When a Ga atom (neighbours O at 1.86, 1.86 and 1.87 Å; H at 1.54 Å; nearest metal Zn at 2.85 Å; 1.54 Å from the defect) at an O vacancy holding one H (charge -1; as H on metal; the missing O was bonded to 2 Ga and 1 Zn; nearest metals Ga at 1.6 Å, Zn at 1.7 Å, Ga at 2.1 Å, Ga at 3.1 Å and Zn at 3.5 Å) in amorphous InGaZnO4 (cooled at 3 K/ps) is calculated with DFT (r2SCAN) (remark: not checked against measurements; a learned potential made the glass; it may ionize in a larger cell; metals trap two of the electrons, and in HSE06 such forms are almost never as stable as charge +1; without the cell's charged background, about 0.2 eV higher per unit of positive charge; with the core hole its sign may differ), the Ga 1s XPS binding energy shift (initial-state approximation) referenced to the mean of all Ga sites in the defect-free film is -0.06 eV and the change in the atom's initial-state Ga 1s binding energy on introducing the defect is -0.22 eV.